| Formula | Symmetry | System | Method | Result |
|---|---|---|---|---|
| Hf2MoIn intermetallic | #123 | - | revTPSS | near-Fermi-level density of states (DOS, window half-width ≈ 0.2 eV) 0.552 states/eV per atom; Fermi velocity averaged over the Fermi surface 4.291 10⁵ m/s |
| Nb3Al intermetallic | #123 | - | LDA | near-Fermi-level density of states (DOS, window half-width ≈ 0.2 eV) 0.701 states/eV per atom |
| Y3Fe2B2N3 | #139 | AFM stacking of FM (101) layers | optB86b-vdW | near-Fermi-level density of states (DOS, window half-width ≈ 0.2 eV) 0.526 states/eV per atom; maximum site-projected spin moment 0.142 μB |
| yttrium manganese ruthenium silicide (Y2Mn3RuSi4) | #115 | - | HISS | near-Fermi-level density of states (DOS, window half-width ≈ 0.2 eV) 0.318 states/eV per atom; degree of spin polarisation around EF -45.90 %; maximum site-projected spin moment 4.232 μB |
| strontium copper oxide (SrCu3O4) | #65 | - | PBEsol | near-Fermi-level density of states (DOS, window half-width ≈ 0.2 eV) 0.306 states/eV per atom; degree of spin polarisation around EF 2.28 %; Hill shear modulus 40.29 GPa; E_Hill 105.8 GPa; maximum site-projected spin moment 0.223 μB; ν (Hill average) 0.313 |
| LaBiO2 | R-3m | - | HSE06 | near-Fermi-level density of states (DOS, window half-width ≈ 0.2 eV) 0.124 states/eV per atom |
| Nb5W4 intermetallic | #139 | - | PBEsol | near-Fermi-level density of states (DOS, window half-width ≈ 0.2 eV) 0.745 states/eV per atom |
| MoOBr2 | C2/m | +2.4% biaxial strain in the (100) plane | LDA | near-Fermi-level density of states (DOS, window half-width ≈ 0.2 eV) 0.395 states/eV per atom; strain energy 20.80 meV atom⁻¹; mean biaxial stress (tension positive) 6.483 GPa |
| silver indium selenide (AgInSe2) | #166 | - | LDA | near-Fermi-level density of states (DOS, window half-width ≈ 0.2 eV) 0.375 states/eV per atom; Fermi velocity averaged over the Fermi surface 4.705 10⁵ m/s; Hill shear modulus 27.54 GPa; E_Hill 74.18 GPa; C11 121.6 GPa; C12 57.14 GPa |
| Pd2CuGa intermetallic | #123 | ε_biax = +1.6% in the (001) plane, all other strains zero | r2SCAN | near-Fermi-level density of states (DOS, window half-width ≈ 0.2 eV) 0.191 states/eV per atom; Fermi velocity averaged over the Fermi surface 6.287 10⁵ m/s; strain energy 7.671 meV atom⁻¹; mean biaxial stress (tension positive) 5.413 GPa |
| Au3Mg intermetallic | #139 | - | LDA | near-Fermi-level density of states (DOS, window half-width ≈ 0.2 eV) 0.297 states/eV per atom; Fermi velocity averaged over the Fermi surface 11.04 10⁵ m/s |
| uranium silicide (USi3) | #221 | - | r2SCAN+rVV10 | near-Fermi-level density of states (DOS, window half-width ≈ 0.2 eV) 0.674 states/eV per atom; Fermi velocity averaged over the Fermi surface 4.702 10⁵ m/s |